We ran r²SCAN on diffusion of the Ti(Hf)-V(Hf) complex in monoclinic HfO2 (path: the lowest for long-range travel along one line, charge -4) (remark: a rival form or path lies close; not checked against measurements) and found that its energy barrier to migration with the cell volume changed hydrostatically by -1.5% is 2.384 eV, its energy barrier to migration with the cell volume changed hydrostatically by +1.5% is 2.318 eV, its migration energy at -2% biaxial strain in the (001) plane is 2.553 eV, its migration energy at +2% biaxial strain in the (001) plane is 2.100 eV, its Em under [100] uniaxial stress at -1% strain is 2.381 eV and its Em under [100] uniaxial stress at +1% strain is 2.349 eV.
We ran DD-PBE0 on r2SCAN+rVV10 geometries on rutile TiO2 ((101) film at +3% biaxial strain, space group P1) (remark: not checked against measurements) and found that its theoretical energy band gap is 3.20 eV.
We ran DD-PBE0 on fluorine interstitial (F_i) in a-In-Ga-Zn-O with In:Ga:Zn = 2:1:2 (fluoride site at q = -1, bond lengths F–Zn 2.03 and 2.48 Å, F–In 2.26 Å, EF at the CBM, referenced to ½F2) (remark: a learned potential made the glass; not checked against measurements; one site in one model) and found that its ΔEf (charge -1) is -3.25 eV.
When an O atom (bonded to 2 Ga and 2 Zn at 1.87 to 2.27 Å) in amorphous multicomponent oxide with In, Ga and Zn cations in a mole ratio of 5:1:3 (pristine, quenched model 2) is calculated with r2SCAN with semicore states (remark: such values missed their lab check; a learned potential made the glass), the ¹⁷O NMR quadrupolar coupling parameter C_Q is 3.24 MHz.
We ran transition-state theory on r2SCAN+rVV10 on the reaction N-H* + AlMe2Cl → N-AlMeCl* + CH4 (first ligand exchange) on AlN(10-10), with one NH2 on each top Al and one H on each top N (0.93 nm² cell) (remark: this method missed its lab check on barriers) and found that its log₁₀ of the rate of crossing the barrier from the gas, per free site, in s⁻¹, at p = 1 Torr and T = 400 °C is 3.3, its log₁₀ of the first-order rate constant for reaction from the adsorbed state, in s⁻¹, at 100 °C is -2.7, its log₁₀ of the first-order rate constant for reaction from the adsorbed state, in s⁻¹, at 200 °C is 0.6, its log₁₀ of the first-order rate constant for reaction from the adsorbed state, in s⁻¹, at 300 °C is 2.7 and its log₁₀ of the first-order rate constant for reaction from the adsorbed state, in s⁻¹, at 400 °C is 4.2.
We ran r2SCAN+rVV10 on adsorbed Al cluster of size n = 5 on Ag(111) (most stable structure located, not reacted with the substrate) (remark: this method missed its lab check) and found that its Eb = [n E_adatom/slab − E_cluster/slab − (n − 1) E_slab]/n is 0.73 eV, its ΔE for detaching one adatom to infinite separation on the surface is 1.15 eV, its excess energy per atom relative to the bulk metal is 0.37 eV, its average binding energy per atom of the supported cluster, free-atom reference (positive = bound) is 3.37 eV and its energy required to break up into separate 3- and 2-atom clusters on the surface is 1.47 eV.
We ran r2SCAN-D4/SMD//B3LYP-D4 on Ge-Ge bond cleavage in GeH(GeH3)(OH)-GeH3 (a cluster model of germanium) by HF2⁻ in aqueous solution (3 more waters included explicitly, 1 mol dm⁻³ etchant, proceeds directly with no adduct) (remark: this method missed its lab check; the change with temperature is unreliable; ωB97M-V's barriers for Ge and SiGe are far above those from measured etch rates) and found that its log10 of the Eyring rate constant per bond (s⁻¹) at 80 °C and 1 M etchant is -5.3.
When substitutional B at the Ni site 0.1 Å below the Ni/Si-terminated NiSi(010) surface (lattice constants ordered b < a < c) is calculated with rev-vdW-DF2 (remark: this method missed its lab check on pure metals), the energy to replace one nickel atom with boron, referred to gaseous BH3 less 3/2 H2 and to ferromagnetic solid nickel is 0.51 eV and the energy of segregation from the corresponding site 5.0 Å deep to this site (negative if favorable) is -1.27 eV.